{"formula": "orthorhombic Zr₂Pb₄Sb₂O₁₃", "sg": "Imm2", "xc": "HSE06@PBE", "calculated E_g^dir [eV]": 3.501}
{"formula": "hexagonal In₂CuNi₃", "sg": "P6̄m2", "xc": "DFT-PBE", "DOS within ~0.2 eV of E_F [states/eV per atom]": 0.552}
{"formula": "AlVTe4", "sg": "P-6m2", "xc": "DFT (LDA)", "calculated electronic band gap [eV]": 0.0}
{"formula": "cubic AlCuCo", "sg": "F4̄3m", "xc": "DFT-PBEsol", "formation energy [eV/atom]": 0.3}